Calculated properties

| Formula | Case | Method | Remark | Initial-state chemical shift of the O 1s binding energy from its mean in the defect-free film [eV] | Initial-state O 1s core-level shift (CLS) from the same atom's binding energy in the pristine structure [eV] |
|---|---|---|---|---|---|
| low-density amorphous InGaZnO4 (5.53 g/cm³) | O atom (bonded to 2 In, 1 Ga and 1 Zn; 3.89 Å from the defect) at interstitial H (charge -1; as H on metal; nearest metals In at 1.9 Å, In at 2.0 Å, In at 3.6 Å, In at 3.7 Å and In at 3.7 Å) | r2SCAN meta-GGA | not checked against measurements; a learned potential made the glass; usually not the lowest form at this charge; without the cell's charged background, about 0.2 eV higher per unit of positive charge; with the core hole its sign may differ | -0.07 | -0.04 |